r2SCAN gives hexagonal CdF6Sr2 [No. 189] a net magnetization of 0.00 Bohr magnetons per atom.

r2SCAN gives Be7B40C [P1] a net magnetization of 0.00 Bohr magnetons per atom.

PBE gives brownmillerite In2O5Sr2 [No. 46] a net magnetization of 0.00 Bohr magnetons per atom.

r2SCAN predicts that orthorhombic Ge4La3Pd4 [No. 71] has a net magnetization of 0.00 Bohr magnetons per atom.

r2SCAN+rVV10 gives orthorhombic BrISn [No. 62] a net magnetization of 0.00 Bohr magnetons per atom.

r2SCAN predicts that orthorhombic Bi2O5Se [No. 39] has a net magnetization of 0.00 Bohr magnetons per atom.

r2SCAN+U predicts that cubic F6PdRbV [No. 216] has a net magnetization of 0.44 Bohr magnetons per atom.

LAK predicts that cubic CaLiP [No. 216] has a net magnetization of 0.00 Bohr magnetons per atom.

r2SCAN predicts that tetragonal AgCaFSe [No. 129] has a net magnetization of 0.00 Bohr magnetons per atom.

PBE gives trigonal Bi2Br9Cs3 a net magnetization of 0.00 Bohr magnetons per atom.

r2SCAN gives cubic BH4Rb [No. 216] a net magnetization of 0.00 Bohr magnetons per atom.

r2SCAN gives monoclinic KO3PdPr [No. 12] (remark: 4f moments left out) a net magnetization of 0.00 Bohr magnetons per atom.

PBE predicts that trigonal F6KLiZr [No. 163] has a net magnetization of 0.00 Bohr magnetons per atom.

r2SCAN gives orthorhombic Cl6LuY [No. 38] a net magnetization of 0.00 Bohr magnetons per atom.

r2SCAN+rVV10 predicts that Ca5Sb3 [P63/mcm] has a net magnetization of 0.12 Bohr magnetons per atom.

r2SCAN gives monoclinic BaFeMnOSe2 [No. 11] a net magnetization of 0.00 Bohr magnetons per atom.

r2SCAN+U predicts that monoclinic Na2O6OsV [No. 12] has a net magnetization of 0.00 Bohr magnetons per atom.

r2SCAN predicts that monoclinic BF4NaNe [No. 7] has a net magnetization of 0.00 Bohr magnetons per atom.

r2SCAN gives hexagonal Fe3VZr2 [No. 194] a net magnetization of 0.63 Bohr magnetons per atom.

r2SCAN+rVV10 gives KNb(AsO4)2 [R-3] a net magnetization of 0.00 Bohr magnetons per atom.

PBE gives cubic MgPrZn2 [No. 225] (remark: 4f moments left out) a net magnetization of 0.00 Bohr magnetons per atom.

r2SCAN+rVV10 predicts that rhombohedral MgO6Sn2W [No. 160] has a net magnetization of 0.00 Bohr magnetons per atom.

r2SCAN+rVV10 gives trigonal F6Li2V [No. 162] (remark: the magnetic order is undecided) a net magnetization of 0.11 Bohr magnetons per atom.

r2SCAN+rVV10 predicts that orthorhombic Br8CrNa5 [No. 65] (remark: the magnetic order is undecided) has a net magnetization of 0.21 Bohr magnetons per atom.